Computed values

| compound | symmetry | system | method | remark | result |
|---|---|---|---|---|---|
| Ga4PAs2Sb | Amm2, #38 | neutral Sb vacancy (V_{Sb}), 32-atom cell | HSE | doubtful: the result may have an error that comes from the set-up or the analysis | highest spin magnetic moment among all atomic sites 0.038 Bohr magnetons |
| AuPt3 | P4/mmm, #123 | - | GGA-PBEsol | - | volume per atom 15.5 Å^3/atom |
| Ba3Rh4Sn4 | I-42m | Al substituting for Sn, 1 in 12 | r²SCAN | - | cell parameter a 8.238 Å; c lattice constant 8.237 Å; average distance from the impurity site to the 4 nearest atoms 2.571 Å; relative change in volume per atom -0.845 % |
| Zn6Ti (0001) | R-3m, #166 | 6.9 Å film | BEEF-vdW | - | density of states within about 0.2 eV of the Fermi energy 0.613 states/eV per atom |
| zinc silicate (Zn2SiO4) | I-42d, #122 | Zr substituting for Zn (Zr_{Zn}), 1 in 8 | r2SCAN+rVV10 | - | substitution energy E_sub -1.24 eV |
| lithium metasilicate (Li2SiO3) | Cmc21, #36 | (110) facet, 9.3 Å film | r²SCAN | - | electron affinity (EA) 1.07 eV |
| Ga2CoIr | Fm-3m, #225 | - | r²SCAN | - | cell parameter a 5.927 Å |
| Ga2MnBaGe | P2/m, #10 | - | vdW-DF-C09 | - | density of states within about 0.4 eV of the Fermi energy 0.391 states/eV per atom |
| WMnAl2O8 | Cmmm, #65 | - | GGA-PBEsol | - | harmonic mean of the directional hole effective masses 1.793 m0; Voigt–Reuss–Hill shear modulus 121.7 GPa; Young's modulus E in the Hill approximation 307.4 GPa; highest spin magnetic moment among all atomic sites 2.450 Bohr magnetons; isotropic Poisson ratio (VRH) 0.263; longitudinal sound velocity vl (polycrystalline) 7.898 km/s |
| AlScGa2In4O12 | P1, #1 | - | LDA | doubtful: it includes the strain energy of another functional's geometry | heat of formation -2.32 eV/atom |
| FeNb2 (100) | I4/mcm, #140 | 6.0 Å film | GGA-PBEsol | - | calculated electronic band gap 0.00 eV |
| MgCa2Ba (110) | P4/mmm, #123 | 8.3 Å film | r²SCAN | - | average nearest-neighbor distance 3.563 Å; vertical distance between the film's topmost and bottommost nuclei 6.507 Å; min. internuclear distance 3.320 Å |
| In5GaSe3S3 | Cm | sheet, 1 layer | rev-vdW-DF2 | - | calculated direct band gap 1.632 eV |
| CuBaSi | P213, #198 | - | r²SCAN | - | volume per atom 24.1 Å^3/atom |
| Ti2V8GeSi5 | P1 | - | r²SCAN | - | cell parameter a 4.694 Å; cell length b 7.136 Å; c lattice constant 7.136 Å |
| ZrSc3 | P63/mmc, #194 | - | SevenNet-0 (machine-learned potential) | - | heat of formation -0.02 eV/atom |
| Ga3In2As4Sb | Cm, #8 | neutral Ga vacancy (V_{Ga}) (next to 2 As and 2 Sb), 30-atom cell | r²SCAN | - | calculated HOMO-LUMO gap 0.000 eV |
| HfZrTaTeSe5 | Cm | - | r2SCAN+D3(BJ) | - | density of states within about 0.4 eV of the Fermi energy 0.365 states/eV per atom; HfZrTaTe6–HfZrTaSe6 mixing energy (Cm endmembers as reference) 11.79 meV/atom |
| Pt3IrSb8 (0001) | R-3, #148 | 3.7 Å film | HSE | doubtful: it includes the strain energy of another functional's geometry | E_surf 0.70 J/m^2 |
| neptunyl fluoride (NpO2F2) | R-3m, #166 | 2D sheet, 1 layer | r2SCAN+D3(BJ) | - | magnetic moment 0.20 μ_B/atom |
| Zn4Se2TeS | Pm, #6 | - | HSE | - | D_calc 5.068 g/cm^3; average nearest-neighbor distance 2.440 Å; average distance between Te and its 4 nearest neighbours 2.593 Å; average distance between S and its 4 nearest neighbours 2.404 Å |
| Co3Ru3Mo2 | P-6m2, #187 | Nb substituting for Mo (Nb_{Mo}) (site 2 of 2), 1 in 6 | PET-OMat-S (machine-learned potential) | - | substitution energy E_sub -0.25 eV |
| L12 Ru3Nb | Pm-3m, #221 | Li substituting for Nb (Li_{Nb}), 1 in 8 | HSE | - | density of states within about 0.4 eV of the Fermi energy 0.815 states/eV per atom |
| In3Rh2Ir (010) | Cmmm, #65 | 19.7 Å film | GGA-PBEsol | - | E_surf 1.45 J/m^2 |